Si occupying one C site near the interface between (11-20)-oriented 4H-SiC and its SiO2 overlayer (in 4H-SiC, 0.5 Å from interface 1, site coordinated by 4 Si) was studied in TASK (remark: one site in one model; includes a wider rearrangement of the stack; involves a charge that breaks a bond of the interface's own; the same calculation in HSE06 missed its lab check), where its effective U for charge state +1 equals 1.94 eV, its effective U for charge state 0 equals 0.43 eV and its effective U for charge state -1 equals 0.74 eV.
Within HISS, interstitial-type O defect near the boundary of non-crystalline ZrO2 on non-crystalline Al2O3 (4.4 Å into amorphous ZrO2 from interface 2, bonded to 2 O + 1 Zr at charge +2 and to 3 Zr at charge -2) (remark: one site in one model; the same calculation in HSE06 missed its lab check) is found to have an effective U for charge state +1 of 1.08 eV and an effective U for charge state 0 of 0.64 eV.
interstitial-type O defect near the boundary of non-crystalline HfO2 on non-crystalline InGa3Zn2O8 (amorphous HfO2 layer, 0.7 Å away from interface 1, bonded to 1 oxygen when the charge is +2, and to 2 hafnium and 2 zinc when it is -2) was studied in hybrid DFT (HSE06) (remark: one site in one model; includes a wider rearrangement of the stack; not converged with the cell's size; this method missed its lab check), where its effective U for charge state -1 equals -0.82 eV.
an O interstitial near the Al2SiO5/GaN(0001) interface (4.6 Å into amorphous Al2SiO5 from interface 2 (N face, (000-1), of GaN against Al2SiO5), bonded to 2 Al + 1 O at charge 0 and to 2 Al at charge -2) was studied in HISS (remark: one site in one model; includes a wider rearrangement of the stack; the defect moves or rebonds away from this site; its depth differs with its charge; the same calculation in HSE06 missed its lab check), where its effective U for charge state -1 equals -0.53 eV.
Within DFT (r2SCAN), a near-interfacial V_O center in the SiO2 (amorphous)/β-Ga2O3(-201) stack (site 1.7 Å inside β-Ga2O3, measured from interface 1, coordinated by 3 Ga) (remark: one site in one model; a nearby site is lower; a lower state of another sort isn't counted; not converged with the cell's size; the same calculation in HSE06 missed its lab check) is found to have an effective U for charge state +1 of -0.23 eV.
interstitial H near the interface of SiO2 on Si0.75Ge0.25(110) strained to Si (d = 0.3 Å from interface 1 into Si0.75Ge0.25, q = +1: 2 Si neighbours, q = -1: 1 Si neighbours) was studied in DFT (r2SCAN) (remark: one site in one model; its rebonding leaves an atom further out short of a bond; the same calculation in HSE06 missed its lab check), where its effective U for charge state 0 equals -0.48 eV.
Within HISS, an O vacancy in the interfacial region of orthorhombic HfO2(100) on amorphous SiO2 (3.0 Å on the HfO2 (orthorhombic) side of interface 1, site bonded to 4 hafnium atoms) (remark: one site in one model; the same calculation in HSE06 missed its lab check) is found to have an effective U for charge state +1 of 0.12 eV, an effective U for charge state 0 of 1.38 eV and an effective U for charge state -1 of -0.12 eV.
arsenic vacancy near the interface of (110)-oriented In0.5Ga0.5As with Al2O3 (0.6 Å into the In0.5Ga0.5As from interface 1, the upper (110) face of In0.5Ga0.5As against Al2O3, at a site bonded to 1 Al + 2 Ga + 1 In) was studied in TASK (remark: one site in one model; includes a wider rearrangement of the stack; not converged with the cell's size; the same calculation in HSE06 missed its lab check), where its effective U for charge state 0 equals -0.09 eV.
interstitial O near the interface of Al2O3 on Ge(001) (0.5 Å into the Ge from interface 2, the lower (001) face of Ge against Al2O3, bonded to 3 Ge at charge 0, bonded to 1 Al + 2 Ge at charge -2) was studied in TASK (remark: one site in one model; includes a wider rearrangement of the stack; the defect moves or rebonds away from this site; not converged with the cell's size; its depth differs with its charge; the same calculation in HSE06 missed its lab check), where its effective U for charge state -1 equals 0.05 eV.
Within TASK, Ni on Si's site near the interface of pseudomorphic Si0.75Ge0.25 on Si(001) (2.1 Å deep in Si0.75Ge0.25, measured from interface 1, 4-fold coordinated by Si) (remark: one site in one model) is found to have an effective U for charge state 0 of 0.48 eV and an effective U for charge state -1 of 0.43 eV.
Within HISS, an Al vacancy near the interface of pseudomorphic Al0.25Ga0.75N on GaN(0001) (4.2 Å into the Al0.25Ga0.75N from interface 1, the Ga face, (0001), of GaN against Al0.25Ga0.75N, at a site bonded to 4 N) (remark: one site in one model; the defect moves or rebonds away from this site; a broken-symmetry spin state; the same calculation in HSE06 missed its lab check) is found to have an effective U for charge state +2 of -1.09 eV and an effective U for charge state +1 of 1.03 eV.
interstitial O near the SiO2/Al0.25Ga0.75N interfaces on both polar faces (0.4 Å into the amorphous SiO2 from interface 2, the N face, (000-1), of Al0.25Ga0.75N against SiO2, bonded to 1 N + 1 Si at charge +1, bonded to 1 Al + 1 Ga + 1 Si at charge -2) was studied in DFT (r2SCAN) (remark: one site in one model; not converged with the cell's size; the same calculation in HSE06 missed its lab check), where its effective U for charge state -1 equals -0.57 eV.
oxygen interstitial (O_i) in amorphous In2O3 (where, in charge state 0, a peroxide bond joins an O with 2.16 and 2.22 Å bonds to In and an O with 2.11, 2.33 and 2.53 Å bonds to In) was studied in DD-PBE0 (remark: a learned potential made the glass; not checked against measurements, and a related check on crystals missed; a single hole may be bound too weakly; one site in one model), where its effective correlation energy U_eff equals -0.61 eV.
Within hybrid DFT (HSE06), a Ge vacancy near the interface of HfO2 on Ge(001) (4.7 Å into the Ge from interface 1, the upper (001) face of Ge against HfO2, at a site bonded to 4 Ge) (remark: one site in one model; this method missed its lab check) is found to have an effective U for charge state +1 of 0.08 eV.
V_As near the interface of coherently strained In0.5Al0.5As on In0.5Ga0.5As(001) (9.5 Å from interface 2 on the In0.5Ga0.5As side, at a site with 2 Ga and 2 In nearest neighbours) was studied in hybrid DFT (HSE06) (remark: one site in one model; this method missed its lab check), where its effective U for charge state +2 equals -0.58 eV and its effective U for charge state +1 equals 1.35 eV.
an H interstitial near the Al2O3/Al0.25Ga0.75N(0001) interface (4.6 Å from interface 2 into the amorphous Al2O3 layer, N-polar Al0.25Ga0.75N(000-1) in contact with a-Al2O3, +1 charge state bonded to 1 O, -1 charge state bonded to 2 Al) was studied in DFT (r2SCAN) (remark: one site in one model; its depth differs with its charge; the same calculation in HSE06 missed its lab check), where its effective U for charge state 0 equals -3.18 eV.
Within TASK, interstitial-type O defect near the boundary of non-crystalline Al2O3 on non-crystalline InGaZn4O7 (4.3 Å into the amorphous InGaZn4O7 from interface 1, bonded to 1 Ga + 1 In + 2 Zn at charge 0, bonded to 2 Al + 1 In + 1 Zn at charge -2) (remark: one site in one model; includes a wider rearrangement of the stack; the defect moves or rebonds away from this site; not converged with the cell's size; its depth differs with its charge; the same calculation in HSE06 missed its lab check) is found to have an effective U for charge state -1 of -1.22 eV.
Within TASK, missing O atom near the interface of amorphous La2O3 with amorphous HfO2 (3.2 Å deep in the a-HfO2 layer measured from interface 2, bonded to 3 Hf) (remark: one site in one model; not converged with the cell's size; a lower structure may be missing; the same calculation in HSE06 missed its lab check) is found to have an effective U for charge state +1 of 0.24 eV.
interstitial Si near the interface of SiO2 on Si3N4 (2.3 Å into the amorphous Si3N4 from interface 1, bonded to 2 N at charge +2, bonded to 1 N + 3 Si at charge -2) was studied in DFT (r2SCAN) (remark: one site in one model; includes a wider rearrangement of the stack; its rebonding leaves an atom further out short of a bond; the same calculation in HSE06 missed its lab check), where its effective U for charge state 0 equals 0.26 eV.
Within HISS, Ga vacancy (V_Ga) near the heterojunction of pseudomorphic Al0.5Ga0.5N with GaN(0001) (3.6 Å inside GaN from its Ga-polar (0001) interface with Al0.5Ga0.5N (interface 1), bonded to 4 N) (remark: one site in one model; the defect moves or rebonds away from this site; a broken-symmetry spin state; the same calculation in HSE06 missed its lab check) is found to have an effective U for charge state +2 of -1.06 eV and an effective U for charge state +1 of 0.93 eV.
Within DFT (r2SCAN), oxygen vacancy near the Si2N2O/Si(001) interface (0.3 Å deep in the a-Si2N2O layer measured from interface 1, bonded to 2 Si) (remark: one site in one model; includes a wider rearrangement of the stack; the carrier is trapped on other atoms nearby; not converged with the cell's size; the same calculation in HSE06 missed its lab check) is found to have an effective U for charge state +1 of -0.23 eV.
interstitial-type O defect near the boundary of non-crystalline HfO2 on non-crystalline In3GaZn2O8 (distance to interface 1 = 5.1 Å, in a-HfO2, local coordination 3 Hf + 1 O at q = +2, 3 Hf at q = -2) was studied in TASK (remark: one site in one model; the defect moves or rebonds away from this site; a charge may be bound only by the small cell; the same calculation in HSE06 missed its lab check), where its effective U for charge state +1 equals 0.16 eV and its effective U for charge state 0 equals 1.67 eV.
Within HISS, interstitial-type O defect near the boundary of non-crystalline SiO2 on non-crystalline InGaZnO4 (1.8 Å into the amorphous InGaZnO4 from interface 1, bonded to 1 In + 1 Si + 1 Zn at charge +2, bonded to 1 In + 1 Si + 1 Zn at charge -2) (remark: one site in one model; the defect moves or rebonds away from this site; not converged with the cell's size; its depth differs with its charge; the same calculation in HSE06 missed its lab check) is found to have an effective U for charge state +1 of 0.86 eV.
Within hybrid DFT (HSE06), a near-interface hydrogen interstitial in a-Al2O3/bixbyite-In2O3(001) (bixbyite In2O3, d = 2.1 Å from interface 1, coordinated by 1 O for q = +1 and by 1 In for q = -1) (remark: one site in one model; not converged with the cell's size; its depth differs with its charge; this method missed its lab check) is found to have an effective U for charge state 0 of -3.25 eV.
interstitial C near the interface of Al2O3 on 4H-SiC(0001) (4.0 Å into the amorphous Al2O3 from interface 2, the C face, (000-1), of 4H-SiC against Al2O3, bonded to 1 Al + 2 O at charge +2, bonded to 5 Al at charge -4) was studied in HISS (remark: one site in one model; includes a wider rearrangement of the stack; not converged with the cell's size; the same calculation in HSE06 missed its lab check), where its effective U for charge state +1 equals -0.47 eV.
Within hybrid DFT (HSE06), oxygen interstitial defect in amorphous In-Ga-Zn oxide of metal composition In:Ga:Zn = 2:1:2 (at a site where it rests at charge 0 as a peroxide ion, with O bonded to Zn at 2.10 Å, In at 2.20 Å, In at 2.23 Å, and O bonded to In at 2.30 Å, In at 2.41 Å, In at 2.44 Å) (remark: a learned potential made the glass; not checked against measurements, and a related check on crystals missed; a single hole may be bound too weakly; one site in one model) is found to have an effective correlation energy U_eff of -1.15 eV.
the Ga_Si substitutional defect near the Si3N4/GaN interface, polar-face model (GaN(0001)/a-Si3N4, Ga face, interface 1, 1.7 Å into a-Si3N4, site coordinated by 4 N) was studied in TASK (remark: one site in one model; involves a charge at which the stack's own anions bond to each other; the same calculation in HSE06 missed its lab check), where its effective U for charge state 0 equals 0.71 eV.
Within HISS, interstitial H near the interface of orthorhombic Hf0.5Zr0.5O2(100) on amorphous Al2O3 (2.1 Å into the amorphous Al2O3 from interface 2, bonded to 1 O at charge +1, bonded to 1 Al at charge -1) (remark: one site in one model; the same calculation in HSE06 missed its lab check) is found to have an effective U for charge state 0 of -3.61 eV.
missing O atom near the interface of amorphous HfO2 with amorphous Al2O3 (1.9 Å deep in the a-HfO2 layer measured from interface 1, bonded to 3 Hf) was studied in DFT (r2SCAN) (remark: one site in one model; the same calculation in HSE06 missed its lab check), where its effective U for charge state 0 equals 0.27 eV and its effective U for charge state -1 equals 0.24 eV.
Within HISS, interstitial In near the interface of amorphous Al2O3 on amorphous InGa3Zn2O8 (5.7 Å into the amorphous InGa3Zn2O8 from interface 2, bonded to 6 O at charge +3, bonded to 1 In + 3 O at charge +1) (remark: one site in one model; not converged with the cell's size; the same calculation in HSE06 missed its lab check) is found to have an effective U for charge state +2 of -1.57 eV.
Within TASK, a Si monovacancy near the interface between Si3N4 and Si(111) (0.7 Å inside Si, measured from interface 1, 1 N + 3 Si bonded) (remark: one site in one model; a nearby site is lower; a lower state of another sort isn't counted; the same calculation in HSE06 missed its lab check) is found to have an effective U for charge state -1 of 0.53 eV.
Within DD-PBE0, oxygen interstitial (O_i) in amorphous InGaZnO4 (site where it relaxes to a peroxide ion in the 0 charge state, with one O coordinated to Ga at 1.95 and 2.16 Å and the other to Zn at 1.99 Å and Ga at 2.03 Å) (remark: a learned potential made the glass; not checked against measurements, and a related check on crystals missed; a single hole may be bound too weakly; one site in one model; includes a lasting rearrangement of the glass) is found to have an effective correlation energy U_eff of -1.66 eV.